Within r²SCAN, P on the Al site at the (101)[010] symmetric tilt grain boundary in θ-CuAl2 (on the Al site under the strongest compression, 1 solute/0.92 nm²) (remark: not checked against measurements; a lower structure of the clean boundary exists) is found to have a segregation energy from a substitutional site in bulk CuAl2 (negative if bound) of -0.11 eV.